DFT results

## AmLaO₆Ra₂ [#87]
r²SCAN results
electron effective mass mn* (density of states): 15 m₀
effective density of states for electrons at room temperature: 1.4e+21 cm^-3
energy offset of the next same-spin conduction band: 0.00 eV
effective hole mass: 10 m₀
hole DOS mass mdh: 13 m₀
VB effective density of states at room temperature: 1.2e+21 cm^-3

## CrHP₂O₇·7H₂O [#2]
r²SCAN+U+rVV10 results
effective mass of electrons: 37.00 m₀

## LaPdSn₂ [#11]
r²SCAN results
number of electrons in occupied 5s states per Sn atom: 1.4
occupied Sn 5s band center relative to the Fermi level: -7.68 eV
number of electrons in occupied 5p states per Sn atom: 2.7
occupied Sn 5p band center relative to the Fermi level: -2.81 eV

## potassium hexacyanoplatinate(IV) (K₂Pt(CN)₆) [#162]
HSE06 results
computed smallest valence-to-conduction band separation at the same k-point: 7.29 eV
computed band gap with SOC: 7.20 eV
computed direct band gap with SOC: 7.20 eV